Simulation summary

With ωB97X-D3(BJ), we obtain for gaseous GeO(OH)2 (name: dihydroxooxogermanium) a center-to-ligand d$_{min}$(Ge–O) of 1.630 Å, a longest centre–ligand distance r$_{max}$(Ge–O) of 1.742 Å, a smallest O–Ge–O bond angle of 102 ° and a maximum bond angle θ(O-Ge-O) of 129 °.
Calculations on an O atom (bonded to 1 In, 1 Ga and 2 Zn; to 1 In, 1 Ga and 1 Zn without the defect; 3.30 Å from the defect) at interstitial H (charge +1; as a hydroxyl; nearest metals Zn at 2.5 Å, Ga at 2.5 Å, In at 2.6 Å, Ga at 2.7 Å and In at 2.8 Å) in amorphous In-Ga-Zn oxide (In:Ga:Zn = 2:1:1) with r2SCAN meta-GGA (remark: not checked against measurements; a learned potential made the glass; without the cell's charged background, about 0.2 eV higher per unit of positive charge; with the core hole its sign may differ) yield an initial-state chemical shift of the O 1s binding energy from its mean in the defect-free film of 0.09 eV and an O 1s BE shift (initial state only, same atom, defective minus pristine) of 0.21 eV.
With HSE06 (relaxed in HSE06), we obtain for the fluorine-on-oxygen substitutional defect in InGaZnO$_{4}$ (amorphous, low density, 5.24 g/cm³) (O site originally coordinated by two Ga (1.81, 1.85 Å) and one Zn (2.01 Å), Fermi level at the CBM, referenced to ½F$_{2}$ and ½O$_{2}$) (remark: a learned potential made the glass; not checked against measurements; one site in one model; may include the glass's own relaxation) a ΔE$_{f}$ (charge +1) of -0.21 eV.
Calculations on cubic niobium nitride (Fm$\bar{3}$m) (tensile axis ∥ [111], all other σ$_{ij}$ = 0) with r2SCAN meta-GGA (remark: in r2SCAN the structure is unstable, or nearly so, even before it's strained) yield a volume change at 30% tensile strain of 10.4 %, a volume change at 32.5% tensile strain of 11.8 %, a volume change at 35% tensile strain of 13.6 %, a volume change at 37.5% tensile strain of 15.4 %, a volume change at 40% tensile strain of 17.2 % and a volume change at 42.5% tensile strain of 19.0 %.
With rev-vdW-DF2//r2SCAN+rVV10, we obtain for the reaction Ru(tmm)(CO)3 → Ru(tmm)(CO)2* + CO* (Ru(tmm)(CO)3 = tricarbonyl(trimethylenemethane)ruthenium) at a full inhibitor layer of aniline (bound by aniline → C6H6N* + H*; 4.5 per nm²) on bare C54-phase TiSi$_{2}$(001) (in-plane cell area 1.57 nm²) (remark: not checked against measurements; from a constrained structure, not a true saddle; the inhibitors move aside, over an unknown barrier; the slab has a lower form) an E$_{TS}$ relative to the separated reactants of 4.24 eV, an activation barrier from the adsorbed state of 4.58 eV and a ΔE‡ shift of the TS level by the inhibitor (inhibited − uninhibited, best site on each) of 6.50 eV.
Calculations on the decomposition of adsorbed CH$_{3}$CH to adsorbed CH$_{3}$C and adsorbed H on silicon-terminated TiSi(210) (indexed with b < c < a) with harmonic transition-state theory on RPBE//rev-vdW-DF2 yield a log10 of the forward rate coefficient in s⁻¹ at 200 °C of 4.1, a log10 of the forward rate coefficient in s⁻¹ at 300 °C of 5.7, a log10 of the forward rate coefficient in s⁻¹ at 400 °C of 6.8 and a log10(k$_{rev}$/s⁻¹) at 300 °C, per site at unit coverages of 8.9.
Calculations on Fe_5/m-HfO$_{2}$($\bar{1}$11) (clean surface) (lowest-energy geometry found, no chemical reaction with the support) with DFT (PBEsol) (remark: the same calculation in r2SCAN+rVV10 missed its lab check; rests on an intact structure that is metastable against reacting with the surface) yield an E$_{b}$ = [n E$_{adatom}$/slab − E$_{cluster}$/slab − (n − 1) E$_{slab}$]/n of 1.70 eV and an adatom detachment energy (one atom, final state an isolated adatom) of 2.36 eV.
Calculations on gaseous TiCl4(CO) (name: carbonyltetrachlorotitanium) with ωB97M-V//ωB97X-D3(BJ) yield a Cl(3p) character of the hole left by vertical ionisation of 98 % and a r$_{rms}$ of the orbital vacated on vertical ionisation of 2.1 Å.
Calculations on the gas-phase abstraction Rh(cod)Cp + H → Rh(cyclo[CH2CH2CHCHCH2CHCHCH])Cp + H2 (cod: 1,5-cyclooctadiene) with transition-state theory with Eckart tunneling on r2SCAN-D4//ωB97X-D3(BJ) (remark: not checked against measurements) yield a log10 of the bimolecular rate constant in cm³/(molecule·s) at 100 °C (high-pressure limit) of -9.0, a log10 of the bimolecular rate constant in cm³/(molecule·s) at 200 °C (high-pressure limit) of -9.2, a log10 of the bimolecular rate constant in cm³/(molecule·s) at 300 °C (high-pressure limit) of -9.4 and a log10 of the bimolecular rate constant in cm³/(molecule·s) at 400 °C (high-pressure limit) of -9.5.
Calculations on Si-Si bond oxidation in an aqueous medium with HO$_{2}$⁻ as the oxidant (silicon represented by a Si(SiH$_{3}$)(OH)F-SiH$_{3}$ cluster) (3 extra explicit H2O, [etchant] = 1 M, multistep oxidation pathway) with PBE0-D3(BJ)/SMD//B3LYP-D4 (remark: this method missed its lab check; the change with temperature is unreliable) yield a lg(k/s⁻¹) per bond from Eyring theory at 80 °C and c(etchant) = 1 mol/L of 6.2.
Calculations on Al/Sc-terminated Al$_{3}$Sc(111) with adsorbed CH$_{3}$CH(CH$_{3}$)CH$_{3}$ with rev-vdW-DF2 yield a ΔZPE of adsorption of -0.01 eV, a q$_{Bader}$(ads) of -0.07 e, an adsorption-induced work function change at a coverage of one adsorbate per 1.16 nm² of -0.23 eV and a highest harmonic vibrational frequency of the adsorbate of 2996 cm^-1.
Calculations on tricarbonyl(trimethylenemethane)ruthenium adsorbed on a full inhibitor layer of benzoic acid (bound by PhCOOH + NH2* → C7H5O2* + NH3; 4.3 per nm²), less one molecule per cell, on NH$_{2}$/NH-terminated amorphous Si$_{3}$N$_{4}$ (4.3 NH$_{2}$/nm², 4.3 NH/nm²) (in-plane cell area 1.16 nm²) with transition-state theory on HSE06-D3(BJ)//r2SCAN+rVV10 (remark: not checked against measurements; one patch of a glass that a learned potential made; the slab has a lower form; with estimated vibrations) yield a log10[k$_{des}$,mol (s⁻¹)] at 150 °C of 11.6 and a log10[k$_{des}$,mol (s⁻¹)] at 250 °C of 12.8.
With RPBE//rev-vdW-DF2, we obtain for AlH3 adsorbed on W(110) (remark: the same calculation in rev-vdW-DF2 missed its lab check) an adsorption energy ΔE$_{ads}$ (exothermic negative) of -3.05 eV and a ΔE$_{form}$ with Al(s) and H$_{2}$(g) as reference states of -1.75 eV.
With r2SCAN+SOC, we obtain for orthorhombic LiSrGe$_{2}$ (Pnma) (r²SCAN geometry, b < a < c setting) an average carrier speed at the Fermi level of 6.39 ×10⁵ m/s.
With rev-vdW-DF2, we obtain for an ordered monolayer of the carboxylic acid C13H26O2 (R-COOH → RCOO* + ½ H2, R = dodecyl) on bare Ru(0001) (3.97 molecules per nm², 1 per cell) (remark: this kind of calculation missed its lab check; such tilts were far too large) a θ$_{tilt}$ of the chains (vs surface normal) of 46 °.
With r2SCAN meta-GGA, we obtain for B at the coincidence interface of Ru(0001) with β-Si3N4(0001) (one solute atom per 1.58 nm², matched at 25:3 surface cells, rotated by 30°, Si3N4 strained by 2.6% and 2.6%) (remark: this method missed its lab check; an idealized interface, with no sites tried inside the Si3N4) a ΔW$_{sep}$ per solute atom (Rice-Wang), solute on the Ru fracture surface, negative for embrittlement of 0.62 eV and a change in work of separation per unit area (solute on the Ru fracture surface) of 0.06 J/m².
With r2SCAN meta-GGA, we obtain for a Zn atom (neighbours O at 1.82, 1.85 and 1.91 Å; nearest metal Zn at 2.94 Å; 3.29 Å from the defect) at an O vacancy (charge +2; the missing O was bonded to 3 In and 1 Zn; nearest metals Zn at 2.1 Å, In at 2.4 Å, In at 2.6 Å, In at 2.7 Å and Zn at 2.8 Å) in amorphous In-Zn oxide (In:Zn = 1:1) (remark: such values missed their lab check; a learned potential made the glass) a ⁶⁷Zn quadrupole coupling constant (C_Q) of 54.9 MHz and a η (EFG) of 0.48.
Calculations on an O vacancy with 2 N in place of 2 O beside it near the interface of amorphous HfO$_{2}$ on amorphous InGa$_{3}$Zn$_{2}$O$_{8}$ (d$_{int}$ = 0.2 Å (in a-HfO$_{2}$, from interface #1)) with TASK (remark: one site in one model; a metastable level in HSE06; the same calculation in HSE06 missed its lab check) yield a (+1/0) charge transition level above the VBM of amorphous InGa$_{3}$Zn$_{2}$O$_{8}$ of 1.02 eV.
Calculations on Na$_{\mathrm{i}}$ in rutile tin dioxide (each chemical potential set to the energy per atom of the pure element) with rev-vdW-DF2 with HSE06 band edges (remark: a lower state may be missing; not checked against measurements) yield a defect formation energy with E$_{F}$ halfway between the VBM and CBM of -0.70 eV and a thermodynamically stable charge state at E$_{F}$ = E$_{VBM}$ + E$_{g}$/2 of 1 e.
Calculations on the reaction O-H* + Hf(NMe2)4 → O-Hf(NMe2)3* + HNMe2 (Hf(NMe2)4 = tetrakis(dimethylamido)hafnium) at a full inhibitor layer of bis(dimethylamino)dimethylsilane (bound by SiMe2(NMe2)2 + H* → SiC4H12N* + C2H7N; 2.3 per nm²) on hydroxylated m-ZrO$_{2}$($\bar{1}$11), bridging OH coverage 4.5 nm⁻² (in-plane cell area 1.33 nm²) with r2SCAN+rVV10 (remark: not checked against measurements; from a constrained structure, not a true saddle; the reference layer relaxed to a lower form) yield an E$_{TS}$ relative to the separated reactants of 4.65 eV, an activation barrier from the adsorbed state of 5.22 eV and a ΔE‡ shift of the TS level by the inhibitor (inhibited − uninhibited, best site on each) of 7.12 eV.
Calculations on CH$_{4}$ adsorbed on the clean GaN(10$\bar{1}$0) surface (molecularly adsorbed at 1.01 per nm²) with HSE06-D3//r2SCAN+rVV10 (remark: not checked against measurements) yield an adsorbate binding energy E$_{b}$ (more negative = stronger binding) of -0.29 eV.
With HISS, we obtain for one added water molecule (whole or as two hydroxyls) in amorphous In-Zn oxide (In:Zn = 2:1) (at a site beside a void where it rests at charge 0 as two hydroxyls, with O bonded to In at 2.20 Å, In at 2.31 Å, In at 2.40 Å, and O bonded to Zn at 2.02 Å, In at 2.26 Å) (remark: a learned potential made the glass; not checked against measurements, and a related check on crystals missed; one site in one model) a relative energy of the two-OH form (intact molecule taken as zero) of -0.40 eV.
With HSE06-D3(BJ)//r2SCAN+rVV10, we obtain for an inhibitor layer of bis(dimethylamino)dimethylsilane (bound by SiMe2(NMe2)2 + H* → SiC4H12N* + C2H7N) on a-SiO$_{2}$ (4.1 OH/nm²) (in-plane cell area 1.45 nm²) (remark: r2SCAN+rVV10 missed its lab check on layers' densities and losses; one patch of a glass that a learned potential made; the slab has a lower form) a θ$_{sat}$, until sites run out or further molecules gain over 0.7 eV less than the first of 2.1 molecules per nm².
With rev-vdW-DF2, we obtain for Se on S's site in free-standing monolayer 1T-ZrS2 (remark: not checked against measurements) a formation energy in the 0 charge state from solid Se and α-S of 0.41 eV.